When Pm-3m FeNi3(110) on F-43m AlAs(110) is calculated with r2SCAN+rVV10 (remark: this method failed a lab check: work of separation), the work of separation is 2.55 J/m².